Calculated properties

[r2SCAN] NiPd5Hg4 (space group P4/mmm): formation enthalpy = -0.16 eV atom⁻¹
[r2SCAN] BaMn3Se4 (space group P6_522): formation enthalpy = -1.28 eV atom⁻¹
[r2SCAN] Li2Ti3VN6 (space group C2/m): formation enthalpy = -1.46 eV atom⁻¹
[r2SCAN] SrLa2ZnO5 (space group P2_1/c): formation enthalpy = -3.05 eV atom⁻¹
[r2SCAN] Mn2NiZn (space group Fm-3m): formation enthalpy = -0.19 eV atom⁻¹
[r2SCAN] SrCuAsF7 (space group P6_3mc): formation enthalpy = -2.51 eV atom⁻¹
[r2SCAN+U+rVV10] Ni2SnRuO6 (space group R3): formation enthalpy = -1.40 eV atom⁻¹
[r2SCAN] MnCoSn4 (space group P4/mcc): formation enthalpy = 0.06 eV atom⁻¹